DFT results

Crystal  Symmetry  Functional  Modulus of rigidity [GPa]  E [GPa]
K2Y2PtTiO8  P21  PBEsol  45  118